r2SCAN+rVV10 predicts that ScGaS₃ in Cmc2₁, no. 36 has a volume of 21.7 Å3/atom.
LDA (charged gate) gives H|Ge2|CN with 14.5×10¹² holes per cm² a band gap change due to the Stark effect of -28 meV.